Formula & Space group & System & Functional & Remark & Result \\
\hline
CaMn$_4$Al$_8$ & Immm, orthorhombic & neutral V$_{\mathrm{Al}}$ (12-fold site), 26-atom simulation cell, with respect to the elemental phases & MACE-MPA-0 (machine-learned potential) & - & formation energy 2.2 eV \\
KNaHg2Br6 & R-3 & neutral Na vacancy, 40-atom cell, from the pure elements & SevenNet-0 (machine-learned potential) & - & formation energy 3.3 eV \\
BaY$_2$O$_2$ & I4/mmm, tetragonal & - & LDA & - & formation energy -2.6 eV per atom \\
GaBP$_2$ & P-4m2, tetragonal & Si$_{\mathrm{P}}$, on 1 of 16 sublattice sites & SCAN+rVV10 & doubtful: it includes the strain energy of another functional's geometry & substitution energy 1.4 eV \\
Sc2GeTe & R-3m & neutral Sc-on-Ge antisite, 28-atom cell, from the pure elements & HSE06 & doubtful: it includes the strain energy of another functional's geometry & formation energy 4.6 eV \\
ordered PbS$_{0.125}$Te$_{0.875}$ & P-1, triclinic & Sb$_{\mathrm{Pb}}$ (site 2 of 4), on 1 of 16 sublattice sites & BLYP & doubtful: it includes the strain energy of another functional's geometry & substitution energy 1.5 eV \\
Co$_3$Zn & P-6m2, hexagonal & (11-20) surface, 3.8 Å thick & r²SCAN & - & work function 4.3 eV \\
BaS6 & C2/c & - & HSE06 & - & theoretical band gap 2.7 eV \\
NiAs-type titanium(II) selenide & - & Ir$_{\mathrm{Ti}}$, on 1 of 18 sublattice sites & HSE06 & doubtful: the cells may differ in a second way, such as a distortion that only some of them made, so their differences needn't come from the stated change & substitution energy 3.2 eV \\
Nb$_6$Mn$_5$Ru & Immm, orthorhombic & neutral V$_{\mathrm{Mn}}$ (site 1 of 3), 24-atom simulation cell, with respect to the elemental phases & HSE06 & doubtful: it includes the strain energy of another functional's geometry & formation energy 0.7 eV \\
Ga$_2$Se$_2$Te & I4$_1$md, tetragonal & - & SG4 & - & theoretical band gap 1.6 eV \\
D019 WIr$_3$ & - & Pt$_{\mathrm{Ir}}$, on 1 of 18 sublattice sites & LDA & - & density of states within about 0.4 eV of the Fermi level 0.603 states/eV per atom \\